Relaxed structures from a DFT study of Cu on Ge's site at the 90° Shockley partial in Ge (Fd-3m)

They can include metastable forms and reference structures, such as a clean host or a free molecule. Learned potentials proposed many of the starting structures, and made any amorphous part.

The defect in the dipole's cell (CuGe575, net moment 0.2 μB), relaxed in r2SCAN:
576
Lattice="19.6666 -19.7399 -0.006 21.9507 19.7399 -0.0039 0 0 16.0607" pbc="T T T"
Ge 17.171 -13.562 0.043
Ge 24.1 -13.56 0.038
Ge 19.485 -12.741 0.034
Ge 26.369 -12.693 0.029
Ge 12.453 -10.275 0.033
Ge 14.792 -9.444 -0.004
Ge 10.13 -6.036 0.048
Ge 34.403 6.961 0.047
Ge 27.415 9.46 -0.004
Ge 29.753 10.297 0.031
Ge 15.811 12.726 0.002
Ge 22.706 12.748 0.031
Ge 18.084 13.578 0.026
Ge 25.018 13.568 0.043
Ge 21.928 -16.856 0.095
Ge 17.267 -16.027 0.084
Ge 7.797 -6.939 0.053
Ge 10.118 -3.514 0.07
Ge 33.166 -2.985 0.072
Ge 5.268 -2.867 0.11
Ge 39.542 -0.415 0.146
Ge 36.902 2.88 0.091
Ge 9.039 3.027 0.115
Ge 32.068 3.566 0.087
Ge 4.533 3.726 0.099
Ge 32.064 6.078 0.057
Ge 17.964 16.035 0.07
Ge 24.91 16.029 0.086
Ge 20.242 16.868 0.08
Ge 2.572 0.422 0.193
Ge 37.141 0.406 0.178
Ge 4.929 -0.408 0.264
Ge 9.486 0.649 0.547
Ge 32.689 -0.614 0.581
Ge 11.866 0.666 1.49
Ge 30.337 -0.658 1.553
Ge 16.458 -0.413 1.763
Ge 23.413 -0.405 1.835
Ge 18.822 0.413 1.826
Ge 25.772 0.422 1.782
Ge 29.775 -10.228 1.937
Ge 32.087 -7.096 1.936
Ge 25.227 -6.993 1.943
Ge 20.666 -6.162 1.942
Ge 27.527 -6.191 1.92
Ge 27.587 -3.754 1.887
Ge 20.781 -3.698 1.902
Ge 13.732 -3.625 1.897
Ge 29.895 -3.044 1.872
Ge 16.137 -2.862 1.891
Ge 23.114 -2.859 1.893
Ge 19.109 2.867 1.888
Ge 26.081 2.873 1.901
Ge 12.309 3.047 1.863
Ge 28.481 3.643 1.91
Ge 21.443 3.707 1.9
Ge 14.623 3.753 1.876
Ge 14.68 6.193 1.918
Ge 21.549 6.171 1.94
Ge 16.979 7.003 1.935
Ge 10.12 7.098 1.937
Ge 12.433 10.231 1.944
Ge 20.653 -13.565 2.047
Ge 15.989 -12.742 2.047
Ge 22.948 -12.736 2.038
Ge 15.968 -10.268 2.008
Ge 22.913 -10.279 1.993
Ge 18.298 -9.453 1.994
Ge 11.287 -9.415 2.043
Ge 25.204 -9.439 1.982
Ge 18.335 -6.986 1.952
Ge 11.303 -6.906 2.044
Ge 34.352 -6.232 2.024
Ge 13.663 -6.111 1.957
Ge 28.545 6.129 1.965
Ge 7.848 6.253 2.047
Ge 23.879 6.996 1.952
Ge 30.915 9.446 2.046
Ge 16.994 9.453 1.971
Ge 23.909 9.463 1.993
Ge 19.287 10.288 1.987
Ge 26.237 10.282 2.008
Ge 19.24 12.747 2.027
Ge 26.21 12.756 2.045
Ge 21.535 13.574 2.041
Ge 18.461 -16.849 2.097
Ge 20.757 -16.024 2.093
Ge 13.663 -13.579 2.064
Ge 6.584 -6.141 2.065
Ge 34.282 -3.796 2.074
Ge 6.502 -3.667 2.103
Ge 36.508 -2.879 2.1
Ge 8.823 -2.766 2.116
Ge 33.373 2.791 2.121
Ge 5.684 2.896 2.116
Ge 35.692 3.685 2.096
Ge 7.908 3.822 2.11
Ge 30.899 6.94 2.052
Ge 21.417 16.034 2.083
Ge 23.713 16.858 2.096
Ge 1.433 -0.42 2.178
Ge 40.684 0.421 2.155
Ge 36.137 -0.426 2.274
Ge 6.045 0.444 2.293
Ge 8.426 -0.325 2.483
Ge 33.764 0.35 2.507
Ge 12.935 -0.311 3.574
Ge 29.28 0.32 3.617
Ge 15.338 0.424 3.748
Ge 19.94 -0.417 3.845
Ge 26.886 -0.416 3.769
Ge 22.294 0.428 3.85
Ge 28.628 -9.447 3.947
Ge 28.631 -7.028 3.931
Ge 30.947 -6.324 3.93
Ge 24.117 -6.147 3.945
Ge 30.947 -3.921 3.9
Ge 17.286 -3.695 3.906
Ge 24.224 -3.687 3.905
Ge 19.647 -2.872 3.905
Ge 26.541 -2.863 3.884
Ge 12.561 -2.759 3.897
Ge 29.65 2.774 3.91
Ge 15.676 2.871 3.876
Ge 22.574 2.884 3.908
Ge 17.995 3.695 3.898
Ge 24.933 3.708 3.914
Ge 11.258 3.93 3.895
Ge 18.095 6.157 3.938
Ge 11.262 6.331 3.933
Ge 13.579 7.031 3.932
Ge 19.492 -12.736 4.05
Ge 26.368 -12.692 4.043
Ge 12.453 -10.277 4.049
Ge 19.461 -10.273 4.007
Ge 26.338 -10.258 3.994
Ge 14.792 -9.445 4.012
Ge 21.772 -9.446 3.996
Ge 14.825 -6.96 3.97
Ge 21.806 -6.984 3.955
Ge 17.179 -6.162 3.954
Ge 25.033 6.175 3.958
Ge 20.407 6.993 3.952
Ge 27.385 6.977 3.976
Ge 13.58 9.45 3.952
Ge 20.433 9.456 3.991
Ge 27.413 9.462 4.014
Ge 15.868 10.268 3.987
Ge 22.744 10.283 4.004
Ge 15.83 12.705 4.031
Ge 22.705 12.747 4.043
Ge 18.099 13.57 4.046
Ge 21.926 -16.856 4.107
Ge 17.281 -16.018 4.101
Ge 17.179 -13.556 4.06
Ge 24.1 -13.56 4.052
Ge 7.795 -6.935 4.07
Ge 10.129 -6.036 4.064
Ge 10.118 -3.514 4.085
Ge 33.166 -3.013 4.109
Ge 5.266 -2.867 4.121
Ge 36.924 2.884 4.116
Ge 9.038 3.027 4.13
Ge 32.088 3.533 4.096
Ge 4.532 3.726 4.112
Ge 32.073 6.057 4.066
Ge 34.405 6.959 4.065
Ge 29.749 10.303 4.05
Ge 25.017 13.568 4.056
Ge 17.993 16.025 4.1
Ge 24.908 16.031 4.098
Ge 20.264 16.866 4.107
Ge 39.615 -0.411 4.194
Ge 2.564 0.421 4.194
Ge 4.923 -0.408 4.269
Ge 37.263 0.423 4.251
Ge 32.724 -0.639 4.586
Ge 9.483 0.649 4.562
Ge 30.356 -0.656 5.542
Ge 11.863 0.665 5.505
Ge 16.462 -0.413 5.784
Ge 25.779 0.423 5.804
Ge 32.087 -7.09 5.948
Ge 27.531 -6.185 5.934
Ge 20.781 -3.697 5.918
Ge 27.593 -3.746 5.898
Ge 13.733 -3.625 5.914
Ge 29.905 -3.04 5.887
Ge 16.138 -2.862 5.909
Ge 23.113 -2.856 5.909
Ge 23.419 -0.404 5.853
Ge 18.828 0.415 5.851
Ge 19.109 2.869 5.906
Ge 26.086 2.874 5.916
Ge 12.308 3.046 5.878
Ge 28.488 3.64 5.927
Ge 21.443 3.707 5.921
Ge 14.622 3.75 5.891
Ge 14.681 6.19 5.934
Ge 15.969 -10.268 6.024
Ge 22.916 -10.275 6.008
Ge 29.775 -10.228 5.951
Ge 18.299 -9.452 6.009
Ge 25.207 -9.434 5.996
Ge 18.336 -6.985 5.967
Ge 25.231 -6.989 5.957
Ge 20.666 -6.16 5.957
Ge 34.359 -6.246 6.041
Ge 13.663 -6.11 5.973
Ge 28.548 6.126 5.979
Ge 21.547 6.171 5.959
Ge 16.982 6.994 5.951
Ge 23.877 6.996 5.972
Ge 10.119 7.097 5.951
Ge 17.001 9.44 5.988
Ge 23.906 9.464 6.01
Ge 12.432 10.235 5.956
Ge 19.291 10.283 6.003
Ge 26.235 10.283 6.025
Ge 19.25 12.74 6.046
Ge 18.475 -16.845 6.116
Ge 20.766 -16.018 6.109
Ge 13.667 -13.583 6.08
Ge 20.659 -13.56 6.063
Ge 15.991 -12.742 6.062
Ge 22.953 -12.732 6.054
Ge 11.287 -9.416 6.057
Ge 11.303 -6.906 6.059
Ge 6.58 -6.137 6.081
Ge 34.295 -3.813 6.102
Ge 6.498 -3.664 6.119
Ge 36.519 -2.886 6.114
Ge 8.82 -2.765 6.131
Ge 33.382 2.772 6.14
Ge 5.68 2.895 6.131
Ge 35.698 3.681 6.114
Ge 7.905 3.822 6.125
Ge 7.847 6.253 6.062
Ge 30.905 6.929 6.061
Ge 30.917 9.44 6.056
Ge 26.207 12.757 6.061
Ge 21.543 13.569 6.058
Ge 21.431 16.027 6.106
Ge 23.723 16.857 6.116
Ge 1.469 -0.418 6.203
Ge 40.746 0.43 6.188
Ge 36.164 -0.429 6.285
Ge 6.033 0.442 6.306
Ge 8.419 -0.324 6.497
Ge 33.788 0.329 6.522
Ge 12.932 -0.31 7.588
Ge 29.321 0.318 7.635
Ge 26.919 -0.416 7.78
Ge 15.333 0.425 7.763
Ge 28.635 -7.025 7.944
Ge 30.95 -6.316 7.944
Ge 30.96 -3.912 7.916
Ge 17.29 -3.694 7.923
Ge 24.227 -3.685 7.918
Ge 19.653 -2.87 7.924
Ge 26.544 -2.861 7.897
Ge 12.559 -2.759 7.912
Ge 19.958 -0.416 7.868
Ge 22.322 0.425 7.88
Ge 29.668 2.775 7.924
Ge 15.675 2.871 7.892
Ge 22.582 2.883 7.927
Ge 17.993 3.697 7.916
Ge 24.944 3.702 7.935
Ge 11.256 3.929 7.91
Ge 11.261 6.33 7.947
Ge 13.577 7.032 7.945
Ge 19.462 -10.271 8.022
Ge 26.339 -10.256 8.008
Ge 14.794 -9.444 8.027
Ge 21.773 -9.445 8.01
Ge 28.63 -9.444 7.961
Ge 14.827 -6.958 7.985
Ge 21.808 -6.983 7.97
Ge 17.181 -6.161 7.97
Ge 24.119 -6.145 7.959
Ge 18.094 6.158 7.958
Ge 25.037 6.171 7.976
Ge 20.405 6.995 7.97
Ge 27.389 6.972 7.993
Ge 13.578 9.451 7.965
Ge 20.433 9.457 8.01
Ge 27.414 9.459 8.029
Ge 15.871 10.256 8
Ge 22.744 10.284 8.023
Ge 15.836 12.689 8.045
Ge 21.928 -16.855 8.127
Ge 17.286 -16.016 8.116
Ge 17.182 -13.554 8.075
Ge 24.1 -13.559 8.068
Ge 19.494 -12.734 8.065
Ge 26.369 -12.691 8.058
Ge 12.455 -10.276 8.063
Ge 7.795 -6.936 8.082
Ge 10.129 -6.035 8.078
Ge 10.117 -3.513 8.1
Ge 33.187 -3.02 8.129
Ge 5.268 -2.866 8.142
Ge 36.932 2.881 8.133
Ge 9.036 3.027 8.144
Ge 32.103 3.532 8.116
Ge 4.534 3.727 8.129
Ge 32.078 6.055 8.078
Ge 34.409 6.959 8.079
Ge 29.75 10.302 8.06
Ge 22.706 12.748 8.064
Ge 18.102 13.564 8.058
Ge 25.018 13.569 8.075
Ge 17.995 16.017 8.117
Ge 24.911 16.031 8.119
Ge 20.266 16.862 8.12
Ge 39.637 -0.412 8.196
Ge 2.571 0.422 8.226
Ge 4.927 -0.407 8.296
Ge 37.299 0.422 8.252
Ge 32.804 -0.639 8.638
Ge 9.48 0.649 8.576
Ge 30.425 -0.666 9.549
Ge 11.86 0.665 9.519
Ge 16.458 -0.412 9.795
Ge 25.855 0.413 9.845
Ge 27.53 -6.186 9.946
Ge 20.791 -3.694 9.935
Ge 27.596 -3.747 9.906
Ge 13.732 -3.624 9.928
Ge 29.904 -3.04 9.903
Ge 16.137 -2.861 9.923
Ge 23.128 -2.855 9.928
Ge 23.466 -0.406 9.883
Ge 18.822 0.415 9.861
Ge 19.109 2.869 9.921
Ge 26.106 2.87 9.937
Ge 12.306 3.046 9.893
Ge 28.507 3.63 9.95
Ge 21.443 3.709 9.935
Ge 14.62 3.752 9.906
Ge 14.679 6.193 9.949
Ge 15.972 -10.265 10.038
Ge 22.914 -10.277 10.023
Ge 29.773 -10.229 9.966
Ge 18.301 -9.45 10.025
Ge 25.206 -9.436 10.011
Ge 32.084 -7.091 9.963
Ge 18.339 -6.982 9.983
Ge 25.231 -6.99 9.971
Ge 34.363 -6.263 10.049
Ge 20.671 -6.158 9.974
Ge 13.663 -6.11 9.987
Ge 28.556 6.12 9.995
Ge 21.548 6.172 9.974
Ge 16.979 6.998 9.97
Ge 23.878 6.997 9.986
Ge 10.118 7.097 9.966
Ge 16.997 9.446 10.011
Ge 23.908 9.464 10.026
Ge 12.429 10.234 9.969
Ge 19.289 10.286 10.022
Ge 26.237 10.282 10.04
Ge 18.467 -16.849 10.135
Ge 20.761 -16.022 10.127
Ge 13.671 -13.583 10.093
Ge 20.655 -13.563 10.08
Ge 15.993 -12.74 10.076
Ge 22.95 -12.734 10.07
Ge 11.288 -9.413 10.07
Ge 11.303 -6.904 10.072
Ge 6.583 -6.141 10.097
Ge 34.276 -3.843 10.134
Ge 6.501 -3.666 10.136
Ge 36.5 -2.894 10.115
Ge 8.822 -2.766 10.147
Ge 33.405 2.715 10.134
Ge 5.682 2.895 10.148
Ge 35.691 3.68 10.124
Ge 7.906 3.822 10.141
Ge 7.846 6.253 10.078
Ge 30.906 6.94 10.067
Ge 30.918 9.445 10.066
Ge 19.244 12.743 10.066
Ge 26.209 12.756 10.077
Ge 21.538 13.572 10.077
Ge 21.426 16.031 10.124
Ge 23.719 16.858 10.135
Ge 1.452 -0.418 10.23
Ge 40.715 0.423 10.22
Ge 36.182 -0.43 10.253
Ge 6.041 0.443 10.327
Ge 8.423 -0.325 10.515
Ge 33.843 0.267 10.639
Ge 12.932 -0.31 11.602
Ge 29.505 0.297 11.7
Ge 27.025 -0.437 11.827
Ge 15.333 0.425 11.776
Ge 30.964 -3.925 11.924
Ge 17.29 -3.693 11.937
Ge 24.242 -3.685 11.938
Ge 19.652 -2.871 11.936
Ge 26.571 -2.87 11.921
Ge 12.559 -2.759 11.927
Ge 19.949 -0.416 11.873
Ge 22.309 0.426 11.877
Ge 29.708 2.776 11.946
Ge 15.674 2.872 11.906
Ge 22.582 2.883 11.937
Ge 17.993 3.697 11.93
Ge 24.944 3.705 11.944
Ge 11.257 3.93 11.926
Ge 19.46 -10.273 12.037
Ge 26.333 -10.262 12.024
Ge 28.623 -9.451 11.975
Ge 14.796 -9.44 12.041
Ge 21.773 -9.446 12.026
Ge 14.828 -6.956 12
Ge 21.812 -6.983 11.986
Ge 28.624 -7.033 11.958
Ge 30.933 -6.323 11.956
Ge 17.182 -6.16 11.984
Ge 24.125 -6.146 11.976
Ge 33.111 -2.861 12.029
Ge 18.094 6.158 11.973
Ge 25.037 6.173 11.988
Ge 11.26 6.332 11.963
Ge 13.576 7.034 11.961
Ge 20.405 6.996 11.985
Ge 27.39 6.973 12.003
Ge 13.575 9.454 11.98
Ge 20.432 9.458 12.026
Ge 27.416 9.459 12.042
Ge 15.865 10.267 12.024
Ge 22.744 10.284 12.037
Ge 21.927 -16.857 12.143
Ge 17.272 -16.025 12.133
Ge 17.175 -13.56 12.09
Ge 24.098 -13.562 12.084
Ge 19.489 -12.739 12.081
Ge 26.366 -12.695 12.074
Ge 12.457 -10.268 12.076
Ge 7.797 -6.938 12.099
Ge 10.13 -6.036 12.093
Ge 10.118 -3.514 12.115
Ge 36.913 2.868 12.142
Ge 32.122 3.569 12.082
Ge 4.532 3.724 12.145
Ge 32.083 6.076 12.077
Ge 34.41 6.972 12.086
Ge 29.753 10.299 12.076
Ge 15.822 12.704 12.071
Ge 22.706 12.748 12.078
Ge 18.091 13.573 12.078
Ge 25.018 13.569 12.09
Ge 17.978 16.029 12.123
Ge 24.91 16.031 12.134
Ge 20.255 16.864 12.139
Ge 5.268 -2.867 12.157
Ge 39.592 -0.415 12.239
Ge 2.57 0.421 12.243
Ge 9.037 3.027 12.16
Ge 4.928 -0.408 12.311
Ge 37.222 0.398 12.284
Cu 32.644 -0.599 12.501
Ge 9.484 0.649 12.593
Ge 11.863 0.666 13.535
Ge 30.55 -0.675 13.72
Ge 16.458 -0.412 13.809
Ge 25.815 0.413 13.815
Ge 27.614 -3.752 13.938
Ge 20.786 -3.697 13.946
Ge 13.732 -3.625 13.943
Ge 29.928 -3.045 13.927
Ge 16.137 -2.861 13.937
Ge 23.122 -2.858 13.938
Ge 23.438 -0.407 13.872
Ge 18.822 0.414 13.872
Ge 19.109 2.868 13.934
Ge 26.102 2.868 13.941
Ge 12.308 3.047 13.908
Ge 28.504 3.636 13.949
Ge 21.443 3.708 13.946
Ge 14.622 3.753 13.921
Ge 22.914 -10.278 14.039
Ge 29.771 -10.228 13.981
Ge 18.297 -9.454 14.04
Ge 25.206 -9.438 14.028
Ge 32.074 -7.091 13.971
Ge 18.336 -6.986 13.997
Ge 25.233 -6.993 13.989
Ge 20.668 -6.162 13.987
Ge 27.534 -6.19 13.967
Ge 13.664 -6.11 14.002
Ge 34.219 -3.75 14.043
Ge 28.554 6.123 14.006
Ge 14.679 6.194 13.964
Ge 21.549 6.172 13.987
Ge 16.98 6.998 13.986
Ge 23.879 6.997 13.999
Ge 10.118 7.098 13.982
Ge 16.996 9.446 14.025
Ge 23.908 9.464 14.04
Ge 12.428 10.234 13.985
Ge 19.287 10.288 14.037
Ge 18.465 -16.848 14.147
Ge 20.76 -16.021 14.141
Ge 13.656 -13.582 14.104
Ge 20.654 -13.563 14.094
Ge 15.984 -12.745 14.091
Ge 22.949 -12.735 14.085
Ge 15.967 -10.269 14.053
Ge 11.288 -9.414 14.086
Ge 11.303 -6.905 14.089
Ge 34.326 -6.201 14.054
Ge 6.584 -6.141 14.112
Ge 36.465 -2.882 14.121
Ge 35.68 3.678 14.134
Ge 7.846 6.253 14.093
Ge 30.909 6.932 14.082
Ge 30.919 9.44 14.084
Ge 26.238 10.282 14.054
Ge 19.241 12.747 14.078
Ge 26.209 12.756 14.091
Ge 21.537 13.571 14.091
Ge 21.422 16.029 14.135
Ge 23.716 16.856 14.149
Ge 6.502 -3.667 14.151
Ge 8.822 -2.766 14.163
Ge 1.452 -0.42 14.244
Ge 35.952 -0.448 14.247
Ge 40.717 0.426 14.228
Ge 33.331 2.841 14.164
Ge 5.683 2.895 14.163
Ge 7.907 3.821 14.157
Ge 6.042 0.443 14.341
Ge 8.425 -0.324 14.53
Ge 33.452 0.386 14.459
Ge 12.933 -0.31 15.618
Ge 29.29 0.308 15.665
Ge 26.894 -0.427 15.818
Ge 15.334 0.425 15.791
Ge 19.651 -2.872 15.949
Ge 26.545 -2.873 15.929
Ge 12.56 -2.759 15.942
Ge 19.947 -0.417 15.884
Ge 22.306 0.426 15.886
Ge 15.675 2.872 15.921
Ge 22.58 2.883 15.949
Ge 17.994 3.696 15.945
Ge 11.258 3.931 15.941
Ge 26.338 -10.258 16.04
Ge 21.769 -9.45 16.041
Ge 28.629 -9.447 15.993
Ge 14.826 -6.959 16.015
Ge 21.806 -6.987 16.001
Ge 28.634 -7.028 15.979
Ge 30.951 -6.329 15.981
Ge 17.18 -6.162 15.999
Ge 24.116 -6.151 15.99
Ge 30.957 -3.93 15.956
Ge 17.289 -3.695 15.951
Ge 24.226 -3.691 15.951
Ge 29.648 2.769 15.962
Ge 24.942 3.704 15.952
Ge 18.095 6.157 15.987
Ge 25.037 6.172 16
Ge 11.261 6.332 15.978
Ge 13.577 7.034 15.976
Ge 20.406 6.995 15.998
Ge 27.39 6.974 16.016
Ge 13.575 9.454 15.994
Ge 20.433 9.458 16.038
Ge 15.859 10.282 16.028
Ge 19.457 -10.277 16.053
Ge 22.744 10.284 16.051
